First-principles data

1. an isolated pair of neutral Mg and Zr atoms, lowest electronic state found, classical scattering by the repulsive part of the potential, by centre-of-mass energy: scalar-relativistic MP2 (remark: not checked against measurements; less sure, as one determinant describes the pair poorly) momentum-transfer cross section (at 100 eV) 3.73 Å², momentum-transfer cross section (at 300 eV) 2.04 Å², momentum-transfer cross section (at 1000 eV) 0.992 Å², momentum-transfer cross section (at 3000 eV) 0.462 Å²
2. electron-induced cleavage of a free Mo(C2H4)(CO)5 molecule into neutral Mo(C2H4)(CO)4, the CO⁺ fragment ion and 2 outgoing electrons: r²SCAN-D4//ωB97X-D3(BJ) (remark: not checked against measurements) thermochemical threshold energy at 0 K 15.41 eV
3. clean Rh(111), Cl atom (bonded to 3 Rh of the surface; one of 2 alike) of reacted Cl2 (split into 2 × Cl (on Rh)), coverage 1.01 per nm²: PBEsol ΔSCF on r²SCAN+rVV10 geometries (remark: other products may be lower) core-level Cl 2p3/2 binding energy (from the Fermi level, calibrated to one measured line) 198.69 eV
4. clean Cu2O(111) slab, ligand transfer O* + NbF5 → O-NbF4* + F*, which hands F to a top Cu atom (originally bonded to 1 O), 1.24 nm² cell: r²SCAN+rVV10 Bader charge of the reacting Cu atom at the transition state 0.69 e, Bader charge of the reacting O atom at the transition state -1.09 e, Bader charge of the reacting Nb atom at the transition state 2.96 e, Bader charge of the reacting F atom at the transition state -0.71 e
5. Al(hfac) adsorbed on Ru(0001), hfac: hexafluoroacetylacetonate: rev-vdW-DF2 (remark: this method missed its lab check) formation energy (against Al(s), H2O(g), CH4(g), HF(g) and H2(g)) 5.72 eV
6. intermediate in the gas-phase ligand-exchange reaction SiCl4 + AlH(CH3)2 → SiHCl3 + Al(CH3)2Cl, singlet, with both the old and the new bonds: PBE0-D3(BJ)//ωB97X-D3(BJ) (remark: not checked against measurements) enthalpy at 298 K relative to the separated reactants -19.2 kJ/mol
7. interstitial C near SiO2 on the (0001) and (000-1) faces of 4H-SiC, 4.2 Å into the 4H-SiC from interface 1, the Si face, (0001), of 4H-SiC against SiO2, bonded to 1 C + 2 Si at charge +2, bonded to 1 C + 3 Si at charge -2, Fermi level at the VBM of 4H-SiC, against graphite: HSE (remark: one site in one model; its depth differs with its charge; not checked against measurements) formation energy (charge -1) 8.61 eV, formation energy (charge -2) 11.79 eV
8. gas-phase reaction MoOCl4 + SiH(OSiH3)3 → MoO(Si(OSiH3)3)Cl3 + HCl, second reactant: a molecular model of a hydride; surface modeled: silica: ωB97M-V//ωB97X-D3(BJ) (ωB97X-V for some structures) Eckart tunneling factor at the highest transition state (100 °C) 1.7, Eckart tunneling factor at the highest transition state (200 °C) 1.4, Eckart tunneling factor at the highest transition state (300 °C) 1.2, Eckart tunneling factor at the highest transition state (400 °C) 1.2
9. Hf-substituted α-PbO2-type TiO2 (3 Hf_Ti per 8 f.u.), one quasi-random cell, stress-free: HSE06 on r²SCAN+rVV10 geometries (remark: the same calculation in r2SCAN+rVV10 missed its lab check; these methods wrongly put other TiO2 phases below rutile; the α-PbO2-type cell's phonons weren't tested) energy relative to the rutile phase -14.8 meV per formula unit
10. NH2/PtSi(011), Si-terminated, axes b < a < c: optB88-vdW//rev-vdW-DF2 (remark: the same calculation in rev-vdW-DF2 missed its lab check) formation energy (against NH3(g) and H2(g)) -1.18 eV
11. polar orthorhombic (Pca21) Hf0.5Zr0.5O2 with Ti on 6.25% of the cation sites, stress-free, one quasi-random Hf15Zr15Ti2O64 cell, uniform polarization reversal with the polar and spacer layers swapping roles: GGA-PBEsol (remark: not checked against measurements; another path to the same state is lower) switching barrier 75.8 meV per formula unit
12. reaction ScCl* → Sc* + Cl* on Al/Sc-terminated Al3Sc(111) precovered with 12.1 N per nm², 1.16 nm² cell: harmonic transition-state theory on r²SCAN+rVV10//rev-vdW-DF2 (remark: the same calculation in rev-vdW-DF2 missed its lab check on clean surfaces' barriers; the surface itself rearranges; the layer rearranges into a higher form than its reference, and a lower one may exist; the layer rearranges into a lower form than its reference; the layer has a lower arrangement that the search missed; the barrier may be too high, as the path starts above the reactants' lowest state; may include a further rebuilding of the surface) log10 of the backward rate constant in s⁻¹ (300 °C, per site at unit coverages) 5.8
13. amorphous SiO2 with 4.1 OH per nm², (cyclopentadienyl)tris(dimethylamido)hafnium adsorbed on a full inhibitor layer of bis(dimethylamino)dimethylsilane (bound by SiMe2(NMe2)2 + H* → SiC4H12N* + C2H7N; 2.1 per nm²), less one molecule per cell,, 1.45 nm² cell: transition-state theory on ωB97M-V//r²SCAN+rVV10 (remark: not checked against measurements; one patch of a glass that a learned potential made; the reference layer relaxed to a lower form; the slab has a lower form; with estimated vibrations) Arrhenius activation energy of molecular desorption (250 °C) 0.87 eV, log10 of the rate constant of molecular desorption in s⁻¹ (150 °C) 8.8, log10 of the rate constant of molecular desorption in s⁻¹ (250 °C) 10.8, log10 of the rate constant of molecular desorption in s⁻¹ (350 °C) 12.1
14. phosphorus-doped oxide (PSG) with 1 P per 8 Si (Si32P4O74 cell), one triplet O2 molecule, at one cell's lowest site, centred 2.97 Å from the nearest atom of the undisturbed glass, closest contact O to O 2.89 Å: r²SCAN+rVV10 (remark: not checked against measurements; the glass is a bond-switching model; the search can miss sites where the gas takes an electron or reacts) solution energy (from the free gas, negative if bound) -0.28 eV, zero-point correction to the solution energy 0.02 eV
15. gaseous Sc(acac)3, acac: acetylacetonate: PBE0-D3(BJ) Sc-O distance (centre to ligand) 2.087 Å, intrinsic atomic orbital charge on the central Sc 1.48 e, Bader charge on the central Sc 2.22 e
16. bare W(110), reaction [C6H5N]H* + Mo(NMe2)4 → [C6H5N]Mo(NMe2)3* + HNMe2 (Mo(NMe2)4 = tetrakis(dimethylamido)molybdenum) at a full inhibitor layer of aniline (bound by aniline → C6H6N* + ½ H2; 2.0 per nm²), 1.48 nm² cell: optB88-vdW//r²SCAN+rVV10 (remark: not checked against measurements) transition-state energy (relative to the separated reactants) 0.05 eV, activation barrier (from the adsorbed state) 1.12 eV, reaction energy (from the separated reactants to the adsorbed products) -1.31 eV, reaction energy (from the separated reactants to the separated products) -1.29 eV